With transition-state theory on optB88-vdW//r2SCAN+rVV10, we obtain for tetrakis(dimethylamido)hafnium adsorbed on a full inhibitor layer of 1,2-ethanedithiol (bound by ethanedithiol + NH2* → C2H5S2* + NH3; 3.4 per nm²) on non-crystalline Si3N4 with 4.3 surface NH2 and 4.3 surface NH per square nanometer (in-plane cell area 1.16 nm²) (remark: not checked against measurements; one patch of a glass that a learned potential made; the reference layer relaxed to a lower form; the slab has a lower form; with estimated vibrations) an Arrhenius E_des for intact molecular desorption at 250 °C of 0.98 eV, a decadic logarithm of the molecular desorption rate constant in s⁻¹ at 150 °C of 8.2, a decadic logarithm of the molecular desorption rate constant in s⁻¹ at 250 °C of 10.5 and a decadic logarithm of the molecular desorption rate constant in s⁻¹ at 350 °C of 12.0.

Calculations on GaCl3 adsorbed on a full inhibitor layer of (dimethylamino)trimethylsilane (bound by SiMe3(NMe2) + H* → SiC3H9* + C2H7N; 2.5 per nm²), less one molecule per cell, on amorphous HfO2 with 6.7 OH per nm² (1.19 nm² cell) with transition-state theory on optB88-vdW//r2SCAN+rVV10 (remark: not checked against measurements; one patch of a glass that a learned potential made; with estimated vibrations) yield an Arrhenius E_des for intact molecular desorption at 250 °C of 1.81 eV, a decadic logarithm of the molecular desorption rate constant in s⁻¹ at 150 °C of -3.4, a decadic logarithm of the molecular desorption rate constant in s⁻¹ at 250 °C of 0.7 and a decadic logarithm of the molecular desorption rate constant in s⁻¹ at 350 °C of 3.5.

With transition-state theory on r2SCAN+rVV10, we obtain for tetrakis(dimethylamido)hafnium adsorbed on a full inhibitor layer of pinacolborane (bound by HBpin → BC6H12O2* + ½ H2; 2.7 per nm²), less one molecule per cell, on pristine W(110) (in-plane cell area 1.48 nm²) (remark: not checked against measurements; with estimated vibrations) an Arrhenius E_des for intact molecular desorption at 250 °C of 1.06 eV, a log10(A_des / s⁻¹) for molecular desorption at 250 °C of 19.1, a decadic logarithm of the molecular desorption rate constant in s⁻¹ at 150 °C of 6.5, a decadic logarithm of the molecular desorption rate constant in s⁻¹ at 250 °C of 8.9 and a decadic logarithm of the molecular desorption rate constant in s⁻¹ at 350 °C of 10.5.

With transition-state theory on r2SCAN+rVV10, we obtain for Co(CO)3(NO) adsorbed on OH-terminated amorphous SiO2 (4.1 OH nm⁻²) (in-plane cell area 1.45 nm²) (remark: not checked against measurements; one patch of a glass that a learned potential made; the slab has a lower form) an Arrhenius E_des for intact molecular desorption at 250 °C of 0.59 eV, a log10(A_des / s⁻¹) for molecular desorption at 250 °C of 17.6, a decadic logarithm of the molecular desorption rate constant in s⁻¹ at 150 °C of 10.5, a decadic logarithm of the molecular desorption rate constant in s⁻¹ at 250 °C of 11.9 and a decadic logarithm of the molecular desorption rate constant in s⁻¹ at 350 °C of 12.8.

Calculations on bis(ethylcyclopentadienyl)ruthenium adsorbed on a full inhibitor layer of iodoethane (bound by EtI → C2H5* + I*; 1.7 per nm²) on clean (100)-oriented TiN surface (in-plane cell area 1.78 nm²) with transition-state theory on rev-vdW-DF2//r2SCAN+rVV10 (remark: not checked against measurements; with estimated vibrations) yield an Arrhenius E_des for intact molecular desorption at 250 °C of 1.48 eV, a decadic logarithm of the molecular desorption rate constant in s⁻¹ at 150 °C of 0.2, a decadic logarithm of the molecular desorption rate constant in s⁻¹ at 250 °C of 3.6 and a decadic logarithm of the molecular desorption rate constant in s⁻¹ at 350 °C of 5.9.

With transition-state theory on r2SCAN+rVV10, we obtain for Mo(CO)6 adsorbed on a full inhibitor layer of butyltrihydroxysilane (bound by Si(nBu)(OH)3 → SiC4H11O3* + ½ H2; 5.2 per nm²), less one molecule per cell, on pristine Mo(110) (in-plane cell area 1.54 nm²) (remark: not checked against measurements; the reference layer relaxed to a lower form; with estimated vibrations) an Arrhenius E_des for intact molecular desorption at 250 °C of 0.35 eV, a log10(A_des / s⁻¹) for molecular desorption at 250 °C of 16.4, a decadic logarithm of the molecular desorption rate constant in s⁻¹ at 150 °C of 12.2 and a decadic logarithm of the molecular desorption rate constant in s⁻¹ at 250 °C of 13.0.

Calculations on MoO2Cl2 adsorbed on a full inhibitor layer of (dimethylamino)dimethyl(octyl)silane (bound by SiMe2(nOct)(NMe2) + H* → SiC10H23* + C2H7N; 2.7 per nm²) on OH-terminated amorphous Al2O3 (7.2 OH nm⁻²) (in-plane cell area 1.11 nm²) with transition-state theory on r2SCAN+rVV10 (remark: not checked against measurements; one patch of a glass that a learned potential made; the slab has a lower form; with estimated vibrations) yield an Arrhenius E_des for intact molecular desorption at 400 °C of 0.48 eV, a log10(A_des / s⁻¹) for molecular desorption at 400 °C of 16.4, a decadic logarithm of the molecular desorption rate constant in s⁻¹ at 250 °C of 11.8 and a decadic logarithm of the molecular desorption rate constant in s⁻¹ at 400 °C of 12.8.

Calculations on MoO2Cl2 adsorbed on a full inhibitor layer of aniline (bound by aniline → C6H6N* + ½ H2; 3.9 per nm²) on clean c-TaN(100), distorted (in-plane cell area 1.54 nm²) with transition-state theory on r2SCAN+rVV10 (remark: not checked against measurements; its electronic state is in doubt; the adsorbed precursor is ionized, so this holds only at about one per cell; the ideal slab's distortion is peculiar to this cell; with estimated vibrations) yield an Arrhenius E_des for intact molecular desorption at 400 °C of 1.35 eV, a log10(A_des / s⁻¹) for molecular desorption at 400 °C of 16.4, a decadic logarithm of the molecular desorption rate constant in s⁻¹ at 250 °C of 3.4, a decadic logarithm of the molecular desorption rate constant in s⁻¹ at 400 °C of 6.4 and a decadic logarithm of the molecular desorption rate constant in s⁻¹ at 550 °C of 8.2.

With transition-state theory on HSE06-D3(BJ)//r2SCAN+rVV10, we obtain for bis(cyclopentadienyl)ruthenium adsorbed on (0001)-oriented 4H-SiC whose topmost Si atoms each carry one OH (in-plane cell area 0.98 nm²) (remark: not checked against measurements; on the hexagonally stacked one of this polytype's two terraces) an Arrhenius E_des for intact molecular desorption at 250 °C of 0.48 eV, a decadic logarithm of the molecular desorption rate constant in s⁻¹ at 150 °C of 10.5, a decadic logarithm of the molecular desorption rate constant in s⁻¹ at 250 °C of 11.6, a decadic logarithm of the molecular desorption rate constant in s⁻¹ at 350 °C of 12.4 and a decadic logarithm of the molecular desorption rate constant in s⁻¹ at 450 °C of 12.9.

With transition-state theory on optB88-vdW//r2SCAN+rVV10, we obtain for MoCl5 adsorbed on a full inhibitor layer of (dimethylamino)trimethylsilane (bound by SiMe3(NMe2) + H* → SiC3H9* + C2H7N; 3.4 per nm²) on Si(100)-(2×1):OH,H (one pair per dimer, OH confined to one side of the dimer row) (in-plane cell area 1.18 nm²) (remark: not checked against measurements; with estimated vibrations) an Arrhenius E_des for intact molecular desorption at 400 °C of 0.67 eV, a decadic logarithm of the molecular desorption rate constant in s⁻¹ at 250 °C of 10.1, a decadic logarithm of the molecular desorption rate constant in s⁻¹ at 400 °C of 11.6 and a decadic logarithm of the molecular desorption rate constant in s⁻¹ at 550 °C of 12.4.

With transition-state theory on ωB97M-V//r2SCAN+rVV10, we obtain for dicarbonyl(methylcyclopentadienyl)(nitrosyl)molybdenum adsorbed on OH-terminated amorphous Ta2O5 (4.7 OH nm⁻²) (in-plane cell area 1.27 nm²) (remark: not checked against measurements; one patch of a glass that a learned potential made; the slab has a lower form) an Arrhenius E_des for intact molecular desorption at 250 °C of 1.38 eV, a decadic logarithm of the molecular desorption rate constant in s⁻¹ at 150 °C of 2.5, a decadic logarithm of the molecular desorption rate constant in s⁻¹ at 250 °C of 5.7, a decadic logarithm of the molecular desorption rate constant in s⁻¹ at 350 °C of 7.8 and a decadic logarithm of the molecular desorption rate constant in s⁻¹ at 450 °C of 9.3.

Calculations on bis(ethylcyclopentadienyl)ruthenium adsorbed on a full inhibitor layer of (dimethylamino)trimethylsilane (bound by SiMe3(NMe2) → SiC5H14N* + ½ H2; 1.9 per nm²) on pristine Cu(110) (in-plane cell area 1.08 nm²) with transition-state theory on r2SCAN+rVV10 (remark: not checked against measurements; with estimated vibrations) yield an Arrhenius E_des for intact molecular desorption at 250 °C of 0.73 eV, a log10(A_des / s⁻¹) for molecular desorption at 250 °C of 18.2, a decadic logarithm of the molecular desorption rate constant in s⁻¹ at 150 °C of 9.6, a decadic logarithm of the molecular desorption rate constant in s⁻¹ at 250 °C of 11.2 and a decadic logarithm of the molecular desorption rate constant in s⁻¹ at 350 °C of 12.4.